Simulation summary

HSE predicts that a substitutional Cr impurity at the Cu site in CuTi2Te4 in I41/amd, No. 141 (1 in 4) (remark: doubtful: it includes the strain energy of another functional's geometry) has a substitution energy of -0.12 eV. mBEEF gives a substitutional Ag impurity at the Ir site (site 1 of 2) in RuIr2Co in I-4m2, No. 119 (1 in 16) (remark: doubtful: it includes the strain energy of another functional's geometry) a substitution energy of 0.30 eV. HSE predicts that Ga substituting for Cd (site 6 of 7) in MgCd7SSe7 in P3m1 (1 in 21) (remark: doubtful: it includes the strain energy of another functional's geometry) has a substitution energy of 1.17 eV. PET-OMat-S (machine-learned potential) gives a substitutional Te impurity at the Sb site (next to 4 Al) in In2Al3As3Sb2 in Imm2, No. 44 (1 in 10) a substitution energy of -0.33 eV. HSE gives a substitutional Be impurity at the B site (5-fold site) in MgB4 (magnesium tetraboride) in Pnma, No. 62 (1 in 32) (remark: doubtful) a substitution energy of 1.87 eV. SevenNet-0 (machine-learned potential) gives a substitutional Sb impurity at the Pt site in tetragonal diplatinum silicide (1 in 16) (remark: doubtful) a substitution energy of 2.09 eV. GGA-PBEsol predicts that Se substituting for P (next to 3 Fe and 6 Ti) in TiFeP in P-62m (1 in 9) has a substitution energy of 1.47 eV. DFT-LDA predicts that a substitutional Li impurity at the Mg site (site 2 of 3) in Ba2Mg4InGa3 in P-4m2, No. 115 (1 in 16) (remark: doubtful: it includes the strain energy of another functional's geometry) has a substitution energy of 0.42 eV. HSE06+D3(BJ) gives a substitutional Cl impurity at the S site (next to 2 Mo and 1 Nb) in NbMo3S3Se5 in Cm, No. 8 (1 in 6) a substitution energy of -0.28 eV. r2SCAN+SOC predicts that Ge substituting for Al (5-fold site) in CaPt4Al6 in P-6m2 (1 in 18) (remark: doubtful: it includes the strain energy of another functional's geometry) has a substitution energy of 1.05 eV. GGA-PBEsol predicts that O substituting for S (next to 1 Nb and 2 Ta) in TaNb2WS8 in Pmm2 (1 in 16) (remark: doubtful: it includes the strain energy of another functional's geometry) has a substitution energy of -1.83 eV. HSE predicts that P substituting for S (site 3 of 5) in MgPb2Sn2S5 in R3m (1 in 15) (remark: doubtful: it includes the strain energy of another functional's geometry) has a substitution energy of 1.78 eV. r²SCAN predicts that a substitutional Y impurity at the Sr site (site 1 of 2) in Sr3SbO6 in R-3, No. 148 (1 in 12) has a substitution energy of -4.94 eV. GGA-PBEsol predicts that In substituting for Sn in D019 Ti3Sn in P63/mmc (1 in 6) has a substitution energy of 0.68 eV. r²SCAN predicts that Sc substituting for Hf in Ba2LaHfO6 in C2/m (1 in 4) has a substitution energy of 3.34 eV. r2SCAN+D3(BJ)-ATM gives a substitutional Bi impurity at the As site (site 2 of 6) in In3Ga5P2As6 in Cm, No. 8 (1 in 18) a substitution energy of 1.13 eV. MACE-MPA-0 (machine-learned potential) gives Li substituting for Pd in PdCu2Sn2 in P-6m2 (1 in 6) a substitution energy of 0.33 eV. HSE predicts that Sc substituting for Ti in TiW6 in R-3m (1 in 4) has a substitution energy of 1.33 eV. rev-vdW-DF2 gives a substitutional Pb impurity at the Ga site in GaSn2Sb in I-42d, No. 122 (1 in 8) (remark: doubtful: it includes the strain energy of another functional's geometry) a substitution energy of 0.56 eV. r2SCAN+D3(BJ)+SOC predicts that a substitutional Mo impurity at the W site (next to 8 W) in TaW3 in P4/mmm, No. 123 (1 in 24) (remark: doubtful: it includes the strain energy of another functional's geometry) has a substitution energy of 0.06 eV. r2SCAN+D3(BJ) predicts that a substitutional Sb impurity at the Bi site in Ca2ScBiO6 in P21/c, No. 14 (1 in 4) has a substitution energy of -2.75 eV. GGA-PBEsol gives P substituting for Te in CuAlSeTe in Cc (1 in 10) a substitution energy of 0.43 eV. r2SCAN+SOC gives a substitutional Ga impurity at the Al site in Sc3CoAl3Sn2 in P31m, No. 157 (1 in 9) (remark: doubtful: it includes the strain energy of another functional's geometry) a substitution energy of 0.12 eV. WC predicts that a substitutional Ga impurity at the Ge site (site 1 of 2) in Ag4HgGe2S7 in Cc, No. 9 (1 in 4) (remark: doubtful: it includes the strain energy of another functional's geometry) has a substitution energy of -0.19 eV.